## HoPdAs (space group Pnma)
r2SCAN results
states at the Fermi level: 0.014 per eV per atom